Computed values

* CaPdBi (F$\bar{4}$3m, no. 216): MS-B86bl density of electronic states g(E) within roughly 0.2 eV on either side of the Fermi level 0.691 states/eV per atom, mean magnitude of the group velocity on the Fermi surface 4.903 10⁵ m/s
* RhIn2 (Fm-3m), on the lattice of AuIn2: HSE06 density of electronic states g(E) within roughly 0.2 eV on either side of the Fermi level 0.483 states/eV per atom, mean magnitude of the group velocity on the Fermi surface 9.558 10⁵ m/s
* LiRu$_{2}$Si (Fm$\bar{3}$m, no. 225), constrained to the LiCo$_{2}$Si lattice: mBEEF density of electronic states g(E) within roughly 0.2 eV on either side of the Fermi level 0.693 states/eV per atom, mean magnitude of the group velocity on the Fermi surface 6.927 10⁵ m/s
* CdAlF$_{6}$ (R$\bar{3}$m, no. 166), constrained to the CdTlF$_{6}$ lattice: vdW-DF2 density of electronic states g(E) within roughly 0.2 eV on either side of the Fermi level 1.764 states/eV per atom
* W3V (Cmcm), on the lattice of Nb3V: HISS density of electronic states g(E) within roughly 0.2 eV on either side of the Fermi level 0.345 states/eV per atom
* Ta$_{2}$AuGa (Cmm2, no. 35): TM density of electronic states g(E) within roughly 0.2 eV on either side of the Fermi level 0.495 states/eV per atom, mean magnitude of the group velocity on the Fermi surface 4.208 10⁵ m/s
* In2Al3P3Sb2 (R3m), on the lattice of Ga2Al3P3Sb2: AM05 density of electronic states g(E) within roughly 0.2 eV on either side of the Fermi level 0.087 states/eV per atom
* Ba$_{2}$PtZn (Amm2, no. 38), constrained to the Sr$_{2}$PtZn lattice: PBEsol density of electronic states g(E) within roughly 0.2 eV on either side of the Fermi level 0.801 states/eV per atom, mean magnitude of the group velocity on the Fermi surface 3.488 10⁵ m/s, orientationally averaged unscreened plasma frequency 3.583 eV, direction-averaged ρλ 16.68 10⁻¹⁶ Ω m²
* TiV$_{2}$Ru (F$\bar{4}$3m, no. 216), at p = 3 GPa: WC density of electronic states g(E) within roughly 0.2 eV on either side of the Fermi level 1.137 states/eV per atom, mean magnitude of the group velocity on the Fermi surface 3.816 10⁵ m/s
* Hf3S2Se2Te2 (P3m1): r2SCAN+rVV10 density of electronic states g(E) within roughly 0.2 eV on either side of the Fermi level 0.162 states/eV per atom
* delafossite PdCoO$_{2}$, -0.8% isotropic strain within the (10$\bar{1}$0) plane: HSEsol+SOC density of electronic states g(E) within roughly 0.2 eV on either side of the Fermi level 0.072 states/eV per atom, ΔE vs. the undeformed cell 2.388 meV atom⁻¹, average in-plane normal stress (+ tensile, − compressive) -4.932 GPa
* WRu2Cu (Cmcm): r2SCAN+SOC density of electronic states g(E) within roughly 0.2 eV on either side of the Fermi level 0.701 states/eV per atom
* Au$_{2}$Cu (I4/mcm, no. 140): PBEsol (remark: doubtful) density of electronic states g(E) within roughly 0.2 eV on either side of the Fermi level 0.333 states/eV per atom
* ScAgZnAl (F$\bar{4}$3m, no. 216), +3% equibiaxial strain in (001), other strain components zero: LDA (remark: doubtful: the average over energy may be far from the value at the Fermi level itself, and can even change the other way) density of electronic states g(E) within roughly 0.2 eV on either side of the Fermi level 0.316 states/eV per atom
* IrCuGa$_{4}$ (P4/mmm, no. 123): vdW-DF-cx density of electronic states g(E) within roughly 0.2 eV on either side of the Fermi level 0.456 states/eV per atom
* WNi$_{3}$ (I4/mmm, no. 139): AM05 density of electronic states g(E) within roughly 0.2 eV on either side of the Fermi level 0.671 states/eV per atom, mean magnitude of the group velocity on the Fermi surface 3.143 10⁵ m/s
* 2H-VSe$_{2}$ (P6$_{3}$/mmc, no. 194): LDA (remark: doubtful) density of electronic states g(E) within roughly 0.2 eV on either side of the Fermi level 0.762 states/eV per atom
* SrPdIrGe$_{2}$ (I$\bar{4}$m2, no. 119): WC density of electronic states g(E) within roughly 0.2 eV on either side of the Fermi level 0.585 states/eV per atom
* Ag$_{2}$CuSn (P4/mmm, no. 123), constrained to the Pd$_{2}$CuSn lattice: HSE06 density of electronic states g(E) within roughly 0.2 eV on either side of the Fermi level 0.230 states/eV per atom, mean magnitude of the group velocity on the Fermi surface 13.03 10⁵ m/s
* ScPtGa (P$\bar{6}$2m, no. 189): vdW-DF-cx density of electronic states g(E) within roughly 0.2 eV on either side of the Fermi level 0.645 states/eV per atom
* face-centered cubic Au: HISS+SOC density of electronic states g(E) within roughly 0.2 eV on either side of the Fermi level 0.229 states/eV per atom, mean magnitude of the group velocity on the Fermi surface 16.64 10⁵ m/s
* PtPd$_{5}$GeSi$_{2}$ (Amm2, no. 38): HSE06 density of electronic states g(E) within roughly 0.2 eV on either side of the Fermi level 0.152 states/eV per atom
* Ti$_{6}$Al$_{2}$N (Fm$\bar{3}$m, no. 225): r²SCAN density of electronic states g(E) within roughly 0.2 eV on either side of the Fermi level 1.263 states/eV per atom
* ZrNbSn (I4/mmm, no. 139): HSE06 density of electronic states g(E) within roughly 0.2 eV on either side of the Fermi level 0.430 states/eV per atom